First-principles data

According to r²SCAN, Nb1 O8 Ti3 [No. 10] (remark: the magnetic order is undecided) has a largest atomic moment of 0.11 μB, a magnetisation of 0.05 T, a size of the spin polarisation at Fermi level of 64 % and a lead of parallel spins over the best other order of 2 meV per magnetic atom. According to r²SCAN, Fe4 Na1 Si4 Th1 [No. 123] has a largest atomic moment of 2.46 μB, a magnetisation of 0.67 T, a size of the spin polarisation at Fermi level of 24 % and a lead of parallel spins over the best other order of 4.1 meV per magnetic atom. At the r2SCAN+U level, Ba1 Fe2 O6 Ti1 [No. 12] shows a largest atomic moment of 3.88 μB, a magnetisation of 0.00 T and a lead of parallel spins over the best other order of -115 meV per magnetic atom. At the r²SCAN level, LaCo2Ni3 [Pmma] shows a largest atomic moment of 1.74 μB, a magnetisation of 0.57 T, a size of the spin polarisation at Fermi level of 47 % and a lead of parallel spins over the best other order of 27 meV per magnetic atom. At the r2SCAN+U+rVV10 level, Bi1 Cu1 Ni2 O6 [No. 12] shows a largest atomic moment of 1.54 μB, a magnetisation of 0.00 T and a lead of parallel spins over the best other order of -116 meV per magnetic atom. At the r²SCAN level, Na2 O6 Os1 Sn1 [No. 14] shows a largest atomic moment of 0.90 μB, a magnetisation of 0.21 T and a lead of parallel spins over the best other order of 24 meV per magnetic atom. According to r²SCAN, TaV2In [R-3m] has a largest atomic moment of 2.37 μB, a magnetisation of 0.01 T and a size of the spin polarisation at Fermi level of 63 %. At the r2SCAN+U level, Ni1 O5 Zr2 [No. 63] shows a largest atomic moment of 1.70 μB, a magnetisation of 0.00 T and a lead of parallel spins over the best other order of -2 meV per magnetic atom.